First-principles data

YScGaN3 in #156, neutral point defect v_N (next to 3 Sc and 3 Y), 24-site supercell, all Δμ = 0 relative to the elemental phases | PET-OMAD-S (machine-learned potential) | formation energy: 4.3 eV
SnSi3C2Ge2 in #156, neutral point defect Ge_Sn, 32-site supercell, all Δμ = 0 relative to the elemental phases | GGA-PBE (remark: doubtful: it includes the strain energy of another functional's geometry) | formation energy: -0.3 eV
PtNiAl3 in #8, neutral point defect N_i, biaxially strained by -0.5% in the (11-20) plane, supercell of 30 atoms, pure-element chemical potentials | GGA-PBEsol | formation energy: 0.3 eV
polydymite (trinickel tetrasulfide), neutral point defect v_S, supercell of 28 atoms, under nickel-rich conditions | GGA-PBEsol | formation energy: 0.7 eV
tetragonal tungsten disilicide in #139, neutral point defect H_i, W-rich chemical potentials, 27 atoms per supercell, biaxial ε∥ = +1% in (001) | GGA-PBE | formation energy: 1.5 eV
MgAlInTiN4 in P3m1, neutral Mg vacancy, 32-atom cell, from the pure elements | SCAN (remark: doubtful: it includes the strain energy of another functional's geometry) | formation energy: 5.3 eV
GeSi3 in #166, neutral point defect v_Si (next to 3 Ge and 1 Si), supercell of 32 atoms, under germanium-rich conditions | MS2 (remark: doubtful: it includes the strain energy of another functional's geometry) | formation energy: 3.1 eV
TaNbW2C4 in #156, neutral point defect v_C (next to 3 Nb and 3 W), 32-site supercell, all Δμ = 0 relative to the elemental phases | AM05 (remark: doubtful: it includes the strain energy of another functional's geometry) | formation energy: 0.5 eV
CoNi in #166, neutral point defect Ni_Co, supercell of 32 atoms, under cobalt-rich conditions | GGA-PBEsol | formation energy: -0.1 eV
NbPt2Si3 in Pmc21, neutral Pt vacancy (10-fold site), 24-atom cell, from the pure elements | PET-OMat-S (machine-learned potential) | formation energy: 2.3 eV
SnSi9 in #8, neutral point defect Sn_Si (site 6 of 9), supercell of 30 atoms, under silicon-rich conditions | SevenNet-0 (machine-learned potential) | formation energy: -0.2 eV
CoNi2Si6 in #164, neutral point defect Ni_Si (next to 1 Co and 3 Ni), 36-site supercell, all Δμ = 0 relative to the elemental phases | GGA-PBEsol | formation energy: 0.4 eV
tetragonal barium titanate in #99, neutral point defect v_Ba, 40-site supercell, all Δμ = 0 relative to the elemental phases | PET-OMat-S (machine-learned potential) | formation energy: 7.9 eV
WMo2Si6 in #21, neutral point defect v_Mo, 36-site supercell, all Δμ = 0 relative to the elemental phases | r²SCAN | formation energy: 3.1 eV
pyrite-type silicon diphosphide, neutral point defect v_Si, supercell of 24 atoms, under phosphorus-rich conditions | GGA-PBE (remark: doubtful: it includes the strain energy of another functional's geometry) | formation energy: 2.5 eV
HfTiN in #65, neutral point defect N_i, 24-site supercell, all Δμ = 0 relative to the elemental phases | GGA-PBE | formation energy: -2.8 eV
WMoSe4 in #187, neutral point defect v_Se (next to 3 Mo), 24-site supercell, all Δμ = 0 relative to the elemental phases | LDA (remark: doubtful: it includes the strain energy of another functional's geometry) | formation energy: 3.2 eV
CoNiSi4 in #123, neutral point defect Si_Ni, 24-site supercell, all Δμ = 0 relative to the elemental phases | GGA-PBE | formation energy: 3.0 eV
H2CdO2 in #164, neutral point defect v_O, biaxial ε∥ = -1.6%, (0001) plane in the ordered lattice's basis, cell size 45 atoms, μi at pure-element values | LDA (remark: doubtful: it includes the strain energy of another functional's geometry) | formation energy: 3.7 eV
B2 ruthenium monosilicide, neutral point defect v_Ru, supercell of 32 atoms, under silicon-rich conditions | PET-MAD-S 1.6 (machine-learned potential) | formation energy: 1.0 eV
B2 MgAu, neutral point defect v_Au, supercell of 32 atoms, under magnesium-rich conditions | r²SCAN | formation energy: -0.2 eV
LiTi3S6 in #164, neutral point defect Ti_Li, 40-site supercell, all Δμ = 0 relative to the elemental phases | LDA (remark: doubtful: it includes the strain energy of another functional's geometry) | formation energy: 0.1 eV
Pb5CdTe6 in #2, neutral point defect Te_Pb (site 2 of 3), 24-site supercell, all Δμ = 0 relative to the elemental phases | optB88-vdW (remark: doubtful: it includes the strain energy of another functional's geometry) | formation energy: 1.3 eV
Sb2AsS2 in #12, neutral point defect v_Sb (5-fold site), 30-site supercell, all Δμ = 0 relative to the elemental phases | MACE-MPA-0 (machine-learned potential) (remark: doubtful: it includes the strain energy of another functional's geometry) | formation energy: 0.6 eV
ZrPtSi in #62, neutral point defect Pt_Zr, 24-site supercell, all Δμ = 0 relative to the elemental phases | GGA-PBE | formation energy: 2.6 eV
Ga3V3N8 in #6, neutral point defect Va_N (site 5 of 8), 28-site supercell, all Δμ = 0 relative to the elemental phases | revPBE (remark: doubtful: it includes the strain energy of another functional's geometry) | formation energy: 1.7 eV
InGaAlSb3 in #156, neutral point defect v_Sb (next to 3 Ga and 1 In), 24-site supercell, all Δμ = 0 relative to the elemental phases | r²SCAN (remark: doubtful) | formation energy: 2.8 eV
nickel oxide (NiO) in #166, neutral point defect v_Ni, supercell of 28 atoms, under nickel-rich conditions | GGA-PBE (remark: doubtful) | formation energy: 0.3 eV
Mo3C2P in #155, neutral point defect v_C, 24-site supercell, all Δμ = 0 relative to the elemental phases | GGA-PBEsol (remark: doubtful: it includes the strain energy of another functional's geometry) | formation energy: 1.9 eV
TaNbO5 in #12, neutral point defect Nb_Ta, 28-site supercell, all Δμ = 0 relative to the elemental phases | GGA-PBEsol | formation energy: 0.8 eV
Mg3CdZn2O6 in #156, neutral point defect v_Mg (site 3 of 3), 36-site supercell, all Δμ = 0 relative to the elemental phases | GGA-PBE | formation energy: 8.0 eV
GaAl2N3 in #156, neutral point defect v_N (next to 4 Al), 24-site supercell, all Δμ = 0 relative to the elemental phases | SevenNet-l3i5 (machine-learned potential) | formation energy: 6.4 eV